compound  space group  system  method  result
Ga₂NAs  R3m  (112̄0) slab, 7.1 Å film  GGA-PBEsol  average nearest-neighbor distance 2.041 angstrom; film thickness measured between the outermost atomic centers 6.616 angstrom; shortest interatomic distance d_min 1.885 angstrom
Sr₄BiSb  I4mm  (100) slab, 5.0 Å film  GGA-PBEsol  average nearest-neighbor distance 3.280 angstrom; film thickness measured between the outermost atomic centers 4.431 angstrom; shortest interatomic distance d_min 3.218 angstrom
alpha-quartz BeF2  P3121  (0001) surface, 10.4 Å film  r²SCAN  average nearest-neighbor distance 1.507 angstrom; film thickness measured between the outermost atomic centers 9.498 angstrom; shortest interatomic distance d_min 1.401 angstrom
FeCoNi  C2/m  (100) slab, 5.9 Å film  LDA  average nearest-neighbor distance 2.385 angstrom; film thickness measured between the outermost atomic centers 3.947 angstrom; shortest interatomic distance d_min 2.373 angstrom
Ag  -  (0001) film, about 7 Å thick, with Au for the outermost Ag  GGA-PBEsol  average nearest-neighbor distance 2.852 angstrom; thickness t measured between outermost atomic centres 4.699 angstrom; separation between a replacement atom and the closest atom in the rest of the thin film 2.869 angstrom
GaAs  -  (110) slab, 6.0 Å film  r²SCAN  average nearest-neighbor distance 2.440 angstrom; film thickness measured between the outermost atomic centers 4.471 angstrom; shortest interatomic distance d_min 2.426 angstrom
W₂MoSi₆  Immm  (001) slab, 19.4 Å film  GGA-PBE  average nearest-neighbor distance 2.591 angstrom; film thickness measured between the outermost atomic centers 17.66 angstrom; shortest interatomic distance d_min 2.529 angstrom
HfTiS₄  Pc  (010) slab, 18.6 Å film  r²SCAN  average nearest-neighbor distance 2.406 angstrom; film thickness measured between the outermost atomic centers 18.27 angstrom; shortest interatomic distance d_min 2.294 angstrom